Computed values

Crystal; Symmetry; System; Functional; Remark; Result
GaInO₄Zn; P2/m; Re atom occupying a Ga lattice site, Ga and Zn ordered in rows, charge +2, spin 1, about Cs symmetry, nucleus: O with 1 Re at 1.86 Å, 1 Ga at 1.99 Å and 1 Zn at 2.11 Å, 1.86 Å from the atom with the most spin, mean of 2 alike; r2SCAN on HSE06 geometries; in a test radical the isotropic part was over 25% off the all-electron value; "a_iso(¹⁷O) -8.25 MHz; A_dip(¹⁷O) (A∥ = A_iso + 2A_dip) -9.17 MHz"
zinc-blende GaSb; F-43m; Cu on Ga's site, charge -2, no free-carrier scattering, 1e20 defects/cm³; r2SCAN + T-matrix and Boltzmann transport; "this method missed its lab check on dopants that give free carriers; the defect's scattering is probably a little low"; "LTC at 300 K with a 20 nm boundary MFP 4.19 W/mK; LTC at 300 K with a 100 nm boundary MFP 9.61 W/mK; LTC at 300 K with a 1000 nm boundary MFP 19.6 W/mK"
β-Si3N4; P63/m; Hf on Si's site next to interstitial O, charge -1, spin 1/2, about C1 symmetry, nucleus: Si with 4 N at 1.70 to 1.74 Å, 2.98 Å from the atom with the most spin; DD-PBE0 on HSE06 geometries; this charge is never the stable one; ∫(ρ↑ − ρ↓) dV over the atom's Voronoi cell 0.008 electrons
N diffusion along the Σ11 (332)[1-10] symmetric tilt grain boundary in bcc Ta; -; -; DFT (r2SCAN); this method missed its lab check; "Em of interstitial N along [1-10] 2.29 eV; Em of interstitial N along [11-3] 2.11 eV"